Simulation summary

Zn5Ir6Si (Immm, no. 71), (100) surface, slab: large; RPBE; RPBE adsorption energy of Cl -0.68 eV; DFT-RPBE OH adsorption energy 0.24 eV; RPBE ΔΔE_ads (Cl − OH) -0.92 eV
RuMo5Nb6 (Immm, no. 71); DFT-r2SCAN; ΔEf -0.19 eV/atom
CuSi23O48 (P1, no. 1); DFT-r2SCAN; mean atomic volume 23.5 Å3/atom
InBiTe (Pnma, no. 62); DFT-r2SCAN; minimum anti-site pair energy 0.65 eV